Computed values

crystal, space group, case, theory, result
orthorhombic HfZrO₃Se, No. 25, -, PBE0@PBE, calculated minimum direct band gap 2.840 eV
orthorhombic Zr₃VN, No. 63, fixed Zr₃AlN cell, PBE, density of states within about 0.2 eV of the Fermi energy 0.807 states/eV per atom; spin polarization near EF 2.91 %; largest on-site spin moment 1.781 μ_B
Sr3RuFeO6, R-3c, -, PBE+U, cell parameter a 9.787 Å; lattice constant c 11.05 Å
YAlN2, P3m1, -, PBEsol, ΔEf -1.33 eV/atom